Computed values

Task: estimate the r²SCAN result for HoMnGe (Pnma).
Answer: net moment without 4f moments 0.00 μB per formula unit

Q: What does r²SCAN give for PrScGe (I4/mmm)?
A: The net moment without 4f moments is 1 μB per formula unit, the magnetisation without 4f moments is 0.15 T and the spin polarisation at Fermi level percent without 4f moments is 52.

Q: What does r²SCAN give for Nd2Fe12P7 (P-6)?
A: The net moment without 4f moments is 0.00 μB per formula unit.

Q: What does r²SCAN give for Th2Zn17-type Pr2Fe17 (R-3m)?
A: The net moment without 4f moments is 43.74 μB per formula unit, the magnetisation without 4f moments is 1.88 T and the spin polarisation at Fermi level percent without 4f moments is -57.

Task: estimate the r²SCAN result for Tb6Mn23 (Fm-3m).
Answer: net moment without 4f moments 34.90 μB per formula unit, magnetisation without 4f moments 0.78 T and spin polarisation at Fermi level percent without 4f moments 82

Task: estimate the r²SCAN+U result for BaTbMn2O6 (P21/c) (remark: 4f levels left out).
Answer: net moment without 4f moments 7 μB per formula unit, magnetisation without 4f moments 0.70 T and spin polarisation at Fermi level percent without 4f moments 100

Q: What does r²SCAN give for DyCoSn (Pnma)?
A: The net moment without 4f moments is 0.00 μB per formula unit.

Q: What does r²SCAN+U give for TmNiO3 (P21/c)?
A: The net moment without 4f moments is 1 μB per formula unit and the magnetisation without 4f moments is 0.23 T.

Task: estimate the r²SCAN+rVV10 result for Rb2Tm2NpSe6 (C2/m).
Answer: net moment without 4f moments 0.00 μB per formula unit

Q: What does r²SCAN+U give for Ho2CuGe4O12 (P-1)?
A: The net moment without 4f moments is 1 μB per formula unit and the magnetisation without 4f moments is 0.047 T.

Q: What does r²SCAN+U give for Sr2Pb2HoCu3O8 (P21/c)?
A: The net moment without 4f moments is 0.00 μB per formula unit.

Q: What does r²SCAN give for LiSm2OsO6 (P21/c)?
A: The net moment without 4f moments is 0.00 μB per formula unit.

Task: estimate the r²SCAN result for Tm2Cr2C3 (C2/m).
Answer: net moment without 4f moments 0.00 μB per formula unit

Task: estimate the r²SCAN+rVV10 result for NdYBr5 (P21/m).
Answer: net moment without 4f moments 0.00 μB per formula unit

Task: estimate the r²SCAN result for TbTiGe (P4/nmm).
Answer: net moment without 4f moments 0.47 μB per formula unit, magnetisation without 4f moments 0.087 T and spin polarisation at Fermi level percent without 4f moments -31

Task: estimate the r²SCAN+U result for 1212-type TlBa2PrCu2O7.
Answer: net moment without 4f moments 0.00 μB per formula unit